Computed values

[PBEsol on r²SCAN+rVV10 geometries] Ca replacing Al at the 180° (10-10) DW in wurtzite-phase AlN, the zigzag inversion boundary IDB*, charge -1, one defect per 185 Å² of wall, wall moving held flat (remark: not checked against measurements; uncorrected for its images' field, which can attract the wall): ΔE‡ of the domain-wall step through the defect, easier direction = 5.410 eV, domain-wall step barrier through the defect, harder direction = 5.723 eV, overall DW propagation barrier across the defect site (easier direction) = 5.750 eV, ΔE_barrier for the DW to pass the defect, overall, harder direction = 5.750 eV